Simulation summary

## breakdown of CCCCC already adsorbed on molybdenum (110) into CCCC* and adsorbed C
rev-vdW-DF2 results
C-C distance in the transition state (breaking bond): 1.94 Å
magnitude of the transition state's imaginary frequency (rigid slab): 436 cm-1
net Bader charge on the adsorbate in the transition state: -3.02 e
zero-point correction to the forward barrier: -0.07 eV

## 2H-MoS2 (space group P63/mmc), K on Mo's site
DD-RSH-CAM results
remark: not converged with the cell's size; a lower state may be missing
transition level above valence band (-1/-2): 0.64 eV
transition level below conduction band (-1/-2): 0.82 eV

## LaCl₂⁺ formation from gas-phase LaCl₃ (e⁻ + LaCl₃ → LaCl₂⁺ + Cl + 2e⁻)
r2SCAN-D4//ωB97X-D3(BJ) results
remark: not checked against measurements
thermochemical threshold energy at 0 K: 11.19 eV

## pseudomorphic Au on Pd(100)
rev-vdW-DF2 results
remark: the same calculation in r2SCAN+rVV10 missed its lab check on wetting
energy per atom to add monolayer 1 from the unstrained bulk metal (negative if it wets): -0.43 eV
energy per atom to add monolayer 2 from the unstrained bulk metal: -0.01 eV
energy per atom to add monolayer 3 from the unstrained bulk metal: 0.03 eV
change in surface energy from the first monolayer, against the bulk metal: -0.90 J/m²
binding energy per atom of the first monolayer against free atoms (positive if bound): 3.80 eV
energy per atom to bury the first monolayer under the substrate's top layer: 0.31 eV

## amorphous Al₂O₃ with 7.2×10¹⁴ OH/cm², reaction O-H* + Mo(PhEt)2 → O-Mo(PhEt)(PhEt·H)* (Mo(PhEt)2 = bis(ethylbenzene)molybdenum) at a full inhibitor layer of ethanol (bound by EtOH + OH* → C2H5O* + H2O; 5.4 per nm²), less one molecule per cell,, 1.11 nm² cell
HSE06-D3(BJ)//r2SCAN+rVV10 results
remark: not checked against measurements; a spectator ligand has slipped on or left its metal; one patch of a glass that a learned potential made; the slab has a lower form
reaction energy (from the separated reactants to the adsorbed products): 1.52 eV

## CH₃C(C)N/Al₃Ta(110) (Al-terminated)
RPBE//rev-vdW-DF2 results
remark: the same calculation in rev-vdW-DF2 missed its lab check
formation energy (against CH4(g), NH3(g) and H2(g)): 4.22 eV

## Gd,Ge-codoped m-ZrO₂ (P21/c), 12.5% Gd and 6.25% Ge per cation site, compensating V_O on 3.12% of O sites, stress-free, one quasi-random Zr26Gd4Ge2O62 cell
DFT-PBEsol results
mean static permittivity (at fixed strain): 19.9
lowest principal static permittivity (at fixed strain): 17.4
middle principal static permittivity (at fixed strain): 20.3
highest principal static permittivity (at fixed strain): 21.9

## Σ43 (335)[1-10] symmetric tilt grain boundary in diamond-cubic Si
DFT (r2SCAN) results
remark: may depend on the cell's size
radius of the largest interstitial hole, to the nearest nucleus: 2.80 Å